When gaseous IrF4 (name: iridium tetrafluoride) is calculated with ωB97M-V//ωB97X-D3(BJ), the Ir 5d character of the vertically ionized orbital is 73 %, the Ir 6s character of the vertically ionized orbital is 20 %, the F 2p character of the vertically ionized orbital is 6 % and the r_rms of the orbital vacated on vertical ionisation is 1.2 Å.
When gaseous IrBr2 (name: iridium dibromide) is calculated with ωB97M-V//ωB97X-D3(BJ), the Ir 5d character of the vertically ionized orbital is 54 %, the Ir 6s character of the vertically ionized orbital is 39 %, the Br 4p character of the vertically ionized orbital is 7 % and the r_rms of the orbital vacated on vertical ionisation is 1.4 Å.